DFT results

r2SCAN predicts that iron diphosphide (FeP2) (Pnnm) (using the FeAs2 cell parameters) has a calculated band gap of 0.5 eV. In experiments on unstrained FeP2 (C18, Pnnm), the band gap is 0.4 eV. GFN1-xTB (tight binding) gives ordered In0.5Ga0.5P0.5As0.5 (R3m) (biaxial ε∥ = +2.4%, (0001) plane) an energy relative to the unstrained cell of 9.551 meV/atom and a mean in-plane stress, positive in tension of 2.523 GPa. r2SCAN gives Nb4VSe8 (P63/mmc) (at 8 GPa) a net moment of 0.1 μB/atom. B3LYP predicts that Al2NP (P3m1) (biaxial ε∥ = +1%, (0001) plane) has a calculated band gap of 1.0 eV. r²SCAN+rVV10 gives MoVP2I2 (P-6m2) a net moment of 0.5 μB/atom. LDA predicts that Ca2Br3I (P-6m2) has a volume of 39 Å³/atom. PW91 predicts that AlAu2Sn (P-6m2) (uniaxial [0001] strain of -1.5%) has a volume of 21 Å³/atom. PBE predicts that Ag5CuSn2 (Pm) (biaxial ε∥ = +1%, (001) plane) has an energy relative to the unstrained cell of 0.353 meV/atom. PET-MAD-S 1.6 (machine-learned potential) predicts that ISbTa (P3m1) (remark: doubtful: it includes the strain energy of another functional's geometry) has an energy of formation of 0.0 eV/atom. PBEsol predicts that ordered Ga0.5Al0.5As0.5Sb0.5 (P3m1) has a volume of 26 Å³/atom. r2SCAN predicts that Ba2FeO6W (I4/mmm) has a net moment of 0.0 μB/atom. r²SCAN+rVV10 gives a 2D sheet of MoSTe (remark: doubtful) an electron affinity of 3.5 eV. r2SCAN gives FP2RbW (P4/mmm) an energy of formation of -0.6 eV/atom. LDA gives In6S3Se2Te (Cm) (uniaxial [100] strain of -1.2%) (remark: doubtful: the gap is so narrow that the bands may be inverted) a hole mass (harmonic mean over directions) of 0.093 m_e. AM05 gives O3-NaO2Sc (R-3m) (+3% equibiaxial strain in (0001), other strain components zero) a calculated smallest direct gap of 4.560 eV. PBEsol predicts that CdHgS2 (R3m) has a volume of 25 Å³/atom. HSE06@PBE predicts that ordered CdS0.5Se0.25Te0.25 (Cm) (biaxial ε∥ = -3%, (001) plane) has a calculated band gap of 1.1 eV. revPBE predicts that LuAlSn (Imma) has a calculated band gap of 0.0 eV. r²SCAN+rVV10 predicts that Hf2SSeTe2 (P3m1) (P3m1 order with 30% unlike pairs) (remark: doubtful: it includes the strain energy of another functional's geometry) has an energy relative to the P3m1 order with 20% unlike pairs of 6.557 meV/atom. PBE gives a sheet of Hf3TiS8 a calculated band gap of 0.6 eV. MS2 gives a 2D sheet of germanium(II) selenide (GeSe) (in-plane strain: +0.8%, biaxial) an energy relative to the unstrained cell of 0.741 meV/atom and a mean in-plane stress, positive in tension of 0.434 N/m. PBE predicts that ZrHf3O8 (P2/m) has an energy of formation of -3.5 eV/atom. PBE gives cubic barium titanium oxide (Pm-3m) (uniaxial [111] strain of -1%) a calculated smallest direct gap of 1.798 eV. Experimentally, unstrained BaTiO3 (Pm-3m) has a band gap of 3.41 eV (thermal gap from high-temperature equilibrium conductivity (above 600 C), conductivity minimum vs PO2). PET-OMat-S (machine-learned potential) gives TaSi5C6 (P3m1) (-1.6% biaxial strain in the (11-20) plane) an energy relative to the unstrained cell of 8.905 meV/atom and a mean in-plane stress, positive in tension of -8.137 GPa.